Simulation summary

Formula, Case, Method, Remark, ΔE_bulk of the parent phase relative to the m-phase (P21/c) [meV per cation]
a free-standing (201) film of 5 cation layers cut from antipolar orthorhombic (Pbca) HfO2, "indexed on a 10.0 × 5.2 × 5.0 Å cell, bare", LDA on r2SCAN+rVV10 geometries, not checked against measurements, 28.9
free-standing (112) slab of tetragonal (P42/nmc) Hf0.5Zr0.5O2 with 8 cation layers, "indexed using lattice parameters 3.6, 3.6 and 5.2 Å, alternating planes of hafnium and zirconium, uptake of 3 NH3 per 37 Å² cell on each face", one-shot HSE06 on r2SCAN+rVV10 orbitals and geometries, not checked against measurements, 125.9
free-standing (001) slab of tetragonal (P42/nmc) ZrO2 with 6 cation layers, "HF adsorbed on both surfaces at 1 per 26 Å² each, indexed to lattice parameters 3.6, 3.6 and 5.2 Å", r2SCAN+rVV10, not checked against measurements, 60.9